Computed values

With PBEsol, we obtain for rhombohedral intermetallic Fe₂Ni₃ [No. 166] a DOS near EF (about ±0.4 eV) of 1.253 states/eV per atom, a spin polarization ratio near the Fermi energy of -49.36 % and a maximum spin magnetic moment on a single atom of 2.524 μ_B.

Calculations on tetragonal ordered Cd₀.₅Hg₀.₅Te [No. 123] with PBEsol yield a DOS near EF (about ±0.4 eV) of 0.420 states/eV per atom.

Calculations on a neutral aluminum monovacancy (V_{Al}) in tetragonal intermetallic Al₂Pd₃ [No. 139] (25-site supercell) with r2SCAN yield a DOS near EF (about ±0.4 eV) of 0.354 states/eV per atom.

Calculations on tetragonal intermetallic ZrMo₂ [No. 141] (-0.8% biaxial strain in the (001) plane) with r2SCAN yield a DOS near EF (about ±0.4 eV) of 0.580 states/eV per atom.

Calculations on orthorhombic cobalt nickel arsenide (CoNiAs₂) [No. 58] with LDA yield a DOS near EF (about ±0.4 eV) of 0.669 states/eV per atom.

With r2SCAN, we obtain for a neutral ruthenium monovacancy (V_{Ru}) in tetragonal lanthanum ruthenium silicide (LaRu₂Si₂) [No. 139] (25-site supercell) a DOS near EF (about ±0.4 eV) of 0.517 states/eV per atom.

Calculations on scandium at the hafnium position (Sc_{Hf}) in trigonal hafnium niobium aluminum carbide (HfNbAlC) [No. 164] (with 12.5% scandium) with r2SCAN yield a DOS near EF (about ±0.4 eV) of 0.318 states/eV per atom.

With PBEsol, we obtain for the neutral tungsten self-interstitial (Wᵢ) in hexagonal tantalum tungsten telluride (TaWTe₄) [No. 187] (24-site supercell) a DOS near EF (about ±0.4 eV) of 0.527 states/eV per atom.